Compound & Space group & Functional & Result \\
\hline
Sc2MoO6 & P312 & r²SCAN+rVV10 & magnetic moment per atom 0.00 μB/atom \\
cubic Cs₂LiBiCl₆ & No. 225 & DFT-r2SCAN & high-frequency dielectric constant ε_∞ 3.20 \\